Calculated properties

Formula  Symmetry  System  Theory  Remark  Three-axis average of the transverse orbital MR at a field-mean free path product of 100 T nm [%]  Three-axis average of the transverse orbital MR at a field-mean free path product of 1000 T nm [%]  Longitudinal Lorentz-force magnetoresistance Δρ/ρ0 (three-axis mean, B × mean free path = 100 T nm) [%]  Longitudinal Lorentz-force magnetoresistance Δρ/ρ0 (three-axis mean, B × mean free path = 1000 T nm) [%]
ZrCo3B2  R-3m  r2SCAN structure  r2SCAN + Boltzmann transport with a constant mean free path  not checked against measurements  1.4  32  0.69  11
L12 YTl₃  -  relaxed using the r2SCAN functional  r2SCAN + Boltzmann transport with a constant mean free path  not checked against measurements  3.5  55  1.9  29
CaPtGe  Pnma  r2SCAN structure, axes b < a < c  r2SCAN + Boltzmann transport with a constant mean free path  not checked against measurements  2.2  37  0.82  17
Rh2Ga9  Pc  r2SCAN structure, axes b < a < c  r2SCAN + Boltzmann transport with a constant mean free path  not checked against measurements  3.3  67  1.4  25
LaRuGe  P4/nmm  r2SCAN structure  r2SCAN + Boltzmann transport with a constant mean free path  not checked against measurements  0.88  27  0.71  15
Sc₄NCl₆  No. 55  DFT-r2SCAN optimised structure, c0 < a0 < b0  HSE06 + Boltzmann transport with a constant mean free path  not checked against measurements  1.2  44  1.7  63
alpha-MoSi2  I4/mmm  r2SCAN structure  r2SCAN + Boltzmann transport with a constant mean free path  not checked against measurements  0.47  29  0.010  0.40
B2 ZrRu  -  relaxed using the r2SCAN functional  r2SCAN + Boltzmann transport with a constant mean free path  not checked against measurements  0.87  36  0.055  1.1